| compound | symmetry | functional | net magnetic moment [μB per atom] |
|---|---|---|---|
| Ti<sub>8</sub>Mo<sub>2</sub>Fe | C2/m | r2SCAN | 0.3 |
| Ag<sub>2</sub>NiV<sub>2</sub>Te<sub>6</sub> | P-1 | r²SCAN+rVV10 | 0.0 |
| Ca<sub>8</sub>RhBi<sub>2</sub> | C2/m | r2SCAN | 0.1 |
| V<sub>3</sub>Fe<sub>8</sub>Al | P3m1 | r2SCAN | 1.0 |
| Ti<sub>4</sub>Sb<sub>2</sub>N | Pbam | r2SCAN | 0.0 |
| MnCu<sub>5</sub> | Cmmm | r2SCAN | 0.7 |
| Sc8OS3 | R-3m | r2SCAN | 0.1 |
| Ag<sub>5</sub>Bi<sub>2</sub>F<sub>12</sub> | C2/m | r2SCAN | 0.1 |
| SrAlTcO<sub>5</sub> | C2/c | r2SCAN | 0.0 |
| Zr<sub>3</sub>Rh | I-42m | r2SCAN | 0.1 |
| LaY<sub>3</sub> | Cmcm | r2SCAN | 0.5 |
| half-Heusler CoMnTe | - | r2SCAN | 1.3 |
| ScMnZn<sub>11</sub> | C2/m | r2SCAN | 0.0 |
| Cu<sub>6</sub>CoF<sub>12</sub> | P-1 | r²SCAN+U | 0.1 |
| MgTaFe<sub>4</sub> | F-43m | r2SCAN | 1.2 |
| K<sub>2</sub>LiCuF<sub>6</sub> | Fm-3m | r2SCAN | 0.0 |
| Gd(SeO<sub>3</sub>)Br | Pnma | r2SCAN | 0.0 |
| EuRu<sub>2</sub>Si<sub>2</sub> | I4/mmm | r2SCAN | 1.4 |
| Tl<sub>6</sub>Fe<sub>3</sub>Br<sub>14</sub> | P1 | r²SCAN+U+rVV10 | 0.2 |
| Ca3Ni2Si4O14 | C2/c | r²SCAN+U | 0.1 |
| Rb<sub>2</sub>Ag<sub>2</sub>PuTe<sub>4</sub> | C2/m | r²SCAN+rVV10 | 0.0 |
| VPd<sub>6</sub>Au<sub>2</sub> | P-62m | r2SCAN | 0.0 |
| ZnMnAsO<sub>6</sub> | P-31c | r²SCAN+U | 0.2 |
| Cu<sub>3</sub>MoTe<sub>4</sub> | P-43m | r²SCAN+rVV10 | 0.1 |
| La<sub>2</sub>MnRhSi<sub>4</sub> | Amm2 | r2SCAN | 0.0 |
| K<sub>2</sub>CdNpO<sub>6</sub> | Fm-3m | r2SCAN | 0.1 |
| MgTiCu2 | P4/mmm | r2SCAN | 0.0 |
| Mn<sub>6</sub>Ni<sub>16</sub>As<sub>7</sub> | Fm-3m | r2SCAN | 0.9 |
| Rb3Pu3SnSe8 | R-3m | r²SCAN+rVV10 | 1.0 |
| InPuBr4 | C2/c | r²SCAN+rVV10 | 0.8 |
| 6H-SrIrO3 | C2/c | r2SCAN | 0.2 |
| CaMg<sub>14</sub>Co | P-6m2 | r2SCAN | 0.1 |